According to r²SCAN, Ba5Mo4SbO8F21 [P1] has a bulk elastic modulus of 32 GPa.